DFT results

1. monoclinic zirconia (110) on a graphene substrate: r2SCAN+rVV10 (remark: an idealized interface; this method failed its lab check) frozen-ion A/C of the interface 9.4 m²/F, excess equivalent oxide thickness Δt$_{eq}$ at fixed ionic positions 3.3 Å
2. R-3c AlF3(11-20) on Pm-3m NiAl(110): r2SCAN+rVV10 (remark: an idealized interface; this method failed its lab check) frozen-ion A/C of the interface 0.9 m²/F, excess equivalent oxide thickness Δt$_{eq}$ at fixed ionic positions 0.3 Å
3. cubic hafnium oxide (110) (distorted by relaxation) on a tungsten disilicide (101) substrate: r2SCAN+rVV10 (remark: an idealized interface; this method failed its lab check) frozen-ion A/C of the interface 1.8 m²/F, excess equivalent oxide thickness Δt$_{eq}$ at fixed ionic positions 0.6 Å
4. Pnma CaZrO3(010) on Im-3m Fe(100): r2SCAN+rVV10 (remark: an idealized interface; this method failed its lab check) frozen-ion A/C of the interface -2.4 m²/F, excess equivalent oxide thickness Δt$_{eq}$ at fixed ionic positions -0.8 Å
5. P4/nmm LaOF(101) on P63/mmc Co(10-10): r2SCAN+rVV10 (remark: an idealized interface; this method failed its lab check) frozen-ion A/C of the interface -0.9 m²/F, excess equivalent oxide thickness Δt$_{eq}$ at fixed ionic positions -0.3 Å
6. hafnium silicate (110) on a tungsten carbide (10$\bar{1}$1) substrate: r2SCAN+rVV10 (remark: an idealized interface; this method failed its lab check) frozen-ion A/C of the interface -0.5 m²/F, excess equivalent oxide thickness Δt$_{eq}$ at fixed ionic positions -0.2 Å
7. magnesium oxide (100) on an iridium (100) substrate: r2SCAN+rVV10 (remark: an idealized interface; this method failed its lab check) frozen-ion A/C of the interface -2.2 m²/F, excess equivalent oxide thickness Δt$_{eq}$ at fixed ionic positions -0.7 Å
8. hexagonal boron nitride (0001) on a molybdenum (111) substrate: r2SCAN+rVV10 (remark: an idealized interface; this method failed its lab check) frozen-ion A/C of the interface -0.4 m²/F, excess equivalent oxide thickness Δt$_{eq}$ at fixed ionic positions -0.1 Å
9. P42/mnm MgF2(101) on Im-3m Fe(110): r2SCAN+rVV10 (remark: an idealized interface; this method failed its lab check) frozen-ion A/C of the interface -0.2 m²/F, excess equivalent oxide thickness Δt$_{eq}$ at fixed ionic positions -0.1 Å
10. epitaxial strontium titanate on a germanium (100) substrate, with 4 added O atoms: r2SCAN+rVV10 (remark: an idealized interface; not checked against measurements) frozen-ion A/C of the interface 9.5 m²/F, excess equivalent oxide thickness Δt$_{eq}$ at fixed ionic positions 3.3 Å
11. cubic zirconia (111) (distorted by relaxation) on a platinum (111) substrate, which rearranged: r2SCAN+rVV10 (remark: an idealized interface; this method failed its lab check) frozen-ion A/C of the interface 0.1 m²/F, excess equivalent oxide thickness Δt$_{eq}$ at fixed ionic positions 0.0 Å
12. strontium fluoride (111) on a nickel (111) substrate: r2SCAN+rVV10 (remark: an idealized interface; this method failed its lab check) frozen-ion A/C of the interface -0.5 m²/F, excess equivalent oxide thickness Δt$_{eq}$ at fixed ionic positions -0.2 Å
13. barium fluoride (111) on a tantalum (110) substrate: r2SCAN+rVV10 (remark: an idealized interface; this method failed its lab check) frozen-ion A/C of the interface -2.9 m²/F, excess equivalent oxide thickness Δt$_{eq}$ at fixed ionic positions -1.0 Å
14. Pn-3m SiC2N4(100), distorted by relaxation, on I4/mmm WSi2(001): r2SCAN+rVV10 (remark: an idealized interface; this method failed its lab check) frozen-ion A/C of the interface -2.9 m²/F, excess equivalent oxide thickness Δt$_{eq}$ at fixed ionic positions -1.0 Å